DFT results

Crystal & Case & Method & Remark & Core-level Zr 3d5/2 binding-energy shift (relative to Zr bonded to 3 N and 5 C in gaseous ZrCp(NMe2)3, after adding the adsorbate-free surface's work function) [eV] \\
\hline
clean Al(111) & Zr atom (bonded to 3 N and 5 C, and to Al of the surface) of intact adsorbed ZrCp(NMe2)3, coverage 0.91 per nm² & RPBE ΔSCF on r2SCAN+rVV10 geometries & not checked against measurements; partly dissociated, with a bond stretched by over 18%; less sure for a transition metal in a compound & -0.70 \\